Simulation summary

MgMn4S4Te in I-4m2 by MS2 (remark: doubtful: it includes the strain energy of another functional's geometry) → ΔH_f -0.77 eV/atom
Sn5S2SeTe2 in C2/m by MACE-MPA-0 (machine-learned potential) → ΔH_f -0.35 eV/atom
ZnLa2C2 in I4/mmm by AM05 (remark: doubtful: it includes the strain energy of another functional's geometry) → ΔH_f 0.02 eV/atom
MgCo6GaC2 in Fm-3m, spins ferromagnetic by r²SCAN-L (remark: doubtful: it includes the strain energy of another functional's geometry) → ΔH_f -0.06 eV/atom
Cs2SnBrCl3I2 in Aem2 by DFT-HSE06 → ΔH_f -1.40 eV/atom
SrCd2F6 in C2/m by DFT-r2SCAN → ΔH_f -3.00 eV/atom
In4GeSb2Te in I-42m by DFT-r2SCAN → ΔH_f -0.24 eV/atom
CdSnSTe in P2/m by DFT-r2SCAN → ΔH_f -0.39 eV/atom
Mo2TiTe6 in C2/m by TM (remark: doubtful: it includes the strain energy of another functional's geometry) → ΔH_f -0.42 eV/atom
Ta5Mn4Rh in P4/mmm by DFT-HSE06 → ΔH_f 0.21 eV/atom
PtTi in C2/m by DFT-PBEsol → ΔH_f -0.86 eV/atom
Hg3AsCl2Br in Pm by DFT-PBEsol → ΔH_f -0.41 eV/atom
Sr3RuFe2O9 in P4/mmm by DFT-PBEsol (remark: doubtful) → ΔH_f -2.05 eV/atom
NaAlSiO4 in I-4 by DFT-HSE06 → ΔH_f -2.90 eV/atom [expt.: NaAlSiO4 (nepheline, P63): formation enthalpy -2092.8 kJ/mol (298 K)]
LuMn2B6 in Immm by DFT-r2SCAN → ΔH_f -0.52 eV/atom
NbW2Al in I41/amd by DFT-r2SCAN → ΔH_f 0.13 eV/atom